First-principles data

Crystal & Method & TS B···Cl distance (bond cleavage) [angstrom] & Magnitude of the TS imaginary frequency with the slab atoms held fixed [cm-1] & net adsorbate charge at the transition state from Bader analysis [e] & ZPVE correction to the forward barrier height [eV] \\
\hline
splitting of surface-bound BCl into adsorbed boron and chlorine atoms on Rh(211) & rev-vdW-DF2 & 2.12 & 101 & -0.01 & -0.01 \\
elementary step BCl2* + * → BCl* + Cl* on Ni(111) & rev-vdW-DF2 & 2.02 & 57 & -0.28 & -0.01 \\